Simulation summary

* YInOSe2 (P4/nmm, #129): HSE06 effective mass of electrons 0.21 mₑ
* TaMoIr2 (Cmmm): r²SCAN a 5.597 Å, length of lattice vector b 7.771 Å, length of lattice vector c 2.809 Å, density ρ 17.98 g cm⁻³, average distance from each atom to its closest neighbor 2.776 Å
* CaAgSeCl (R-3m, #166), (0001) plane strained biaxially by +3%, remaining dimensions unchanged: HSE06+D3 theoretical minimum vertical band gap 2.584 eV, elastic strain energy 12.61 meV atom⁻¹, average in-plane normal stress (+ tensile, − compressive) 2.655 GPa
* CaMg2Sb2 (P-3m1), +2% biaxial strain in the (0001) plane: HSE06@PBE theoretical minimum vertical band gap 1.563 eV